Computed values

wurtzite-phase Zn0.67Mg0.33O (0001) layer between two grounded Al-terminated IrAl (001) contacts, 8 cation planes thick, ordered alloy with zigzag chains of the rarer cation, CsCl-type IrAl strained to fit the film, single domain, at the interface that the polarization points away from; r²SCAN+rVV10 (remark: not checked against measurements; the electrode is strained by up to 6.2%; an interface reacted); N_contacts/A for O(film)–Al(electrode): 11.0 per nm²; minimum distance between O in the film and Al in the electrode: 1.77 Å; mean interfacial bond length between film O and electrode Al: 1.79 Å; N_contacts/A for Zn(film)–Al(electrode): 1.2 per nm²; minimum distance between Zn in the film and Al in the electrode: 2.53 Å; mean interfacial bond length between film Zn and electrode Al: 2.53 Å